DFT-r2SCAN gives AuBi2Cs3Rb2 (space group R-3m) a lattice parameter a of 6.437 Å and a unit-cell edge length c of 30.38 Å. DFT (LDA) gives W2S3Te (space group Cm) a hole effective mass (harmonic mean over directions) of 0.867 mₑ. DFT-PBEsol predicts that a (10-10) film of Ta2Fe3Co (about 12 Å thick (on the ordered crystal's own axes), with Ru for the outermost Fe) has a WF of 4.4 eV. MACE-MPA-0 (machine-learned potential) predicts that TaIrCo (space group P63/mmc) has a formation energy of -0.5 eV per atom. optPBE-vdW gives a neutral vacant Sr site in InO6SbSr2 (space group C2/m) (calculated in a cell of 30 atoms) a net magnetic moment of the simulation cell (spin only) of 1.991 μ_B and a largest single-site spin moment (m_max) of 0.248 μ_B. SevenNet-0 (machine-learned potential) gives a Zn atom occupying a Mg lattice site in Ca3MgO4 (space group Pmmm) (1 out of 4) an energy of substitution of 2.4 eV. PET-OMat-S (machine-learned potential) gives Ag2Au2Sn (space group Cm) a Hill shear modulus of 13.18 GPa, a Young's modulus (Voigt–Reuss–Hill average) of 37.62 GPa, an excess enthalpy over a mechanical mixture of I4/m Ag4Sn and I4/m Au4Sn of -35.24 meV per atom, a Voigt-Reuss-Hill Poisson ratio ν_VRH of 0.428, a longitudinal acoustic velocity (polycrystalline average) of 2.868 km/s and a S-wave velocity of the polycrystalline material of 1.020 km/s. rMS-RPBEl gives IrPtPd4Ge8 (space group P-1) a density of states N(E) averaged over approximately E_F ± 0.4 eV of 0.316 states/eV per atom. DFT (LDA) predicts that Heusler AlCo2Ta(110) surface (slab thickness = 4.2 Å) (remark: doubtful: it includes the strain energy of another functional's geometry) has a surface energy of 2.7 J/m2. DFT-HSE06 gives wolframite-type GaO4Ta(010) surface (slab thickness = 16.7 Å) a conduction band minimum below the vacuum level of 3.7 eV. DFT-PBEsol gives SiTaZr (space group I4/mmm) an atomic volume of 18 Å3/atom. DFT-r2SCAN gives Mo2Co2IrSi4 (space group Cm) a calculated density of 7.848 g cm⁻³, an average nearest-neighbor distance of 2.368 Å, a lattice parameter a of 12.91 Å, a cell parameter along the b axis of 3.941 Å, a unit-cell edge length c of 5.627 Å and a conventional-cell β of 114.7 °. HSE06+D3 gives a two-dimensional structure of SiTe (space group Cmc2_1) (2 layers thick) a valence band maximum below the vacuum level of 4.9 eV. DFT-r2SCAN gives AgAlCd2S4(100) surface (space group I-42m) (slab thickness = 5.7 Å) a valence band maximum below the vacuum level of 6.4 eV. rVV10 gives Se substituting for S (2-fold site) in SbAsS3 (space group Pnma) (1 in 24) an energy of substitution of 0.3 eV. DFT-PBEsol gives a W atom occupying a Sc lattice site in Rh2ScZr (space group P4/mmm) (1 out of 8) a density of states N(E) averaged over approximately E_F ± 0.4 eV of 0.675 states/eV per atom. MS-PBEl gives a neutral Hf vacancy (site 2 of 2) in Hf3ZrNb2N6 (space group P-6m2) (48-atom cell, from the pure elements) (remark: doubtful: it includes the strain energy of another functional's geometry) an E_form of 3.3 eV. DFT-PBEsol gives a neutral Rh-on-La antisite defect in AgIn3La3Rh2 (space group P31m) (calculated in a cell of 27 atoms) a mean outward NN displacement Δr around the defect of -0.152 Å and a maximum atomic displacement in the host lattice of 0.924 Å. DFT-r2SCAN gives HfN2Zr3(010) surface (space group Amm2) (slab thickness = 15.2 Å) an average nearest-neighbor distance of 2.231 Å, a slab thickness d between the centres of the outermost atoms of 14.28 Å and a shortest interatomic distance d_min of 2.175 Å. DFT-PBEsol predicts that Zn substituting for Co (4-fold site) in YCo2P2 (space group P4/nmm) (1 in 16) has an energy of substitution of 1.1 eV. HISS predicts that Mo2NiRh(110) surface (space group Pmmm) (slab thickness = 8.8 Å) has a density of states N(E) averaged over approximately E_F ± 0.2 eV of 0.620 states/eV per atom. DFT-r2SCAN predicts that a film, in (100) orientation, of ClNiO3Sr2 (~8 Å thick, outermost Ni replaced by Co) has a density of states N(E) averaged over approximately E_F ± 0.2 eV of 0.123 states/eV per atom, a spin polarization near E_F of -33.32 % and a largest single-site spin moment (m_max) of 2.905 μ_B. HSEsol predicts that a film, in (001) orientation, of Cu4Pt (thickness t ≈ 7 Å) has a density of states N(E) averaged over approximately E_F ± 0.2 eV of 0.224 states/eV per atom. HISS gives CsP2RbZn2(11-20) surface (space group P-3m1) (slab thickness = 10.2 Å) a valence band maximum below the vacuum level of 3.9 eV.